Simulation summary

Bi4S3OTe2 (C222) | PBEsol+D3(BJ) | density of states within about 0.4 eV of the Fermi level 0.398 states/eV per atom
NaGeP (P63mc), neutral Ge-on-P antisite, 24-atom cell, from the pure elements | TM (remark: doubtful: it includes the strain energy of another functional's geometry) | formation energy 1.14 eV
Mg6MnO8 (Fm-3m) | LDA | largest spin moment on one atom 2.690 μB
Cu3CaSe3 (R-3), Sc_Ca defect, 1 in 4 | r2SCAN+rVV10 (remark: doubtful: it includes the strain energy of another functional's geometry) | substitution energy -0.24 eV
AgPd2RhSc4(10-10) surface (R-3m), 5.3 Å film | r2SCAN | mean distance to the nearest neighbour 2.645 Å | distance between the film's outermost nuclei 4.168 Å | shortest distance between two atoms 2.526 Å
Cs3LaI6 (P42/m), Y substituting for La, 1 in 4 | HSE06 (remark: doubtful: it includes the strain energy of another functional's geometry) | substitution energy 0.35 eV
K2NiF4-type distrontium ruthenate, Sc_Sr defect, 1 in 10 | vdW-DF3-opt1 | density of states within about 0.4 eV of the Fermi level 0.487 states/eV per atom
InScO3 (P63/mmc) | PBEsol | calculated band gap 2.30 eV
SnNbTiHf(110) surface (P4mm), 12.3 Å film | r2SCAN+SOC | calculated band gap 0.00 eV
Zn2Co2Cr (I4/mmm), Co_Cr⁰ defect, 25-atom cell, from the pure elements | PBEsol | formation energy 0.12 eV
Ca3GeN (Pm-3m), Si substituting for Ge, 1 in 8 | SevenNet-0 (machine-learned potential) | substitution energy 0.34 eV
Cu2HgI4 (P-42m), neutral I vacancy, 28-atom cell, from the pure elements | BLYP (remark: doubtful: it includes the strain energy of another functional's geometry) | formation energy 1.57 eV
SnTi3 (Pm-3m), Ba_Ti defect, 1 in 24 | MACE-MPA-0 (machine-learned potential) | substitution energy 3.17 eV
Mo3Si4Ge2 (C2) | r2SCAN | median energy of the optical transitions 2.845 eV | energy of mixing from MoSi2 and MoGe2 in the P6222 structure 26.89 meV/atom
Sn4AgPd2 (R-3m) | MACE-MPA-0 (machine-learned potential) (remark: without LO-TO splitting) | highest zone-center phonon frequency 160 cm-1
Ir5Mg2B2Ge (P4/mbm) | r2SCAN | density of states within about 0.4 eV of the Fermi level 0.146 states/eV per atom
FeLa2MgS6 (R-3) | PBEsol+SOC | net magnetic moment 0.18 μB/atom
A15 AlV3, In_Al defect, 1 in 8 | rMS-RPBEl (remark: doubtful: it includes the strain energy of another functional's geometry) | substitution energy 0.76 eV
PtV(110) surface (P4/mmm), 5.7 Å film | r2SCAN+SOC | work function 4.77 eV
CdZn4Se2Te3 (Cm) | PBEsol | lattice constant a 21.92 Å | lattice constant b 4.232 Å | lattice constant c 5.986 Å
MnK2GeF6(10-10) surface (R-3), 7.0 Å film | HSE12 | net magnetic moment 0.50 μB/atom
Sc2TaNbO8 (C2), neutral Sc vacancy (site 1 of 2), 24-atom cell | LDA (remark: doubtful: the moment doesn't fit the electron count, so bands are partly filled on this k-mesh) | calculated widest gap near the Fermi level 2.997 eV | calculated gap between filled and empty levels 0.000 eV
SrLi2Se2 (P-3m1) | PBEsol | bulk modulus 39 GPa
PtVNb6 (I4/mmm) | HSE06 | density of states within about 0.2 eV of the Fermi level 0.619 states/eV per atom